compound; symmetry; system; method; remark; result
amorphous Ga-Zn oxide (Ga:Zn = 5:1); -; "O atom (bonded to 2 Ga and 1 Zn; 3.64 Å from the defect) at an O vacancy (charge +2; the missing O was bonded to 3 Ga and 1 Zn; nearest metals Ga at 1.9 Å, Zn at 2.4 Å, Ga at 2.4 Å, Ga at 2.5 Å and Ga at 3.2 Å)"; r²SCAN; "such values missed their lab check; a learned potential made the glass"; "quadrupole coupling C_Q of ¹⁷O 3.71 MHz; field-gradient asymmetry η 0.73"
COS adsorbed on the hydroxylated (0001) surface of α-Al2O3, with 15.3 bridging OH groups per nm²; -; molecular adsorption, coverage 0.73 nm⁻²; r2SCAN+rVV10; -; "deformation energy of the surface 0.00 eV; deformation energy of the adsorbate 0.01 eV; interaction energy of the deformed adsorbate and surface -0.35 eV; nonlocal dispersion term of the adsorption energy -0.17 eV; zero-point energy change on adsorption 0.01 eV; highest harmonic wavenumber of the adsorbate 2113 cm-1"
InGaZnO4 (amorphous); -; "O atom (bonded to 1 In, 1 Ga and 1 Zn; to 1 In, 1 Ga and 2 Zn without the defect; 2.86 Å from the defect) at interstitial H (charge +1; as a hydroxyl; nearest metals In at 2.6 Å, Ga at 2.7 Å, Zn at 2.7 Å, Zn at 2.8 Å and Ga at 3.0 Å)"; HSE06 on r2SCAN geometries; "such values missed their lab check; a learned potential made the glass"; quadrupole coupling C_Q of ¹⁷O 6.19 MHz
SnCuLu; P6_3mc; after r2SCAN structural relaxation; PBEsol; -; "ballistic conductance per area (across the (0001) plane) 0.0998 ×10¹⁵ S/m²; ballistic conductance per area (across the (10-10) plane) 0.170 ×10¹⁵ S/m²; ballistic conductance per area (across the (11-20) plane) 0.175 ×10¹⁵ S/m²; ballistic conductance per area (across the (10-11) plane) 0.159 ×10¹⁵ S/m²"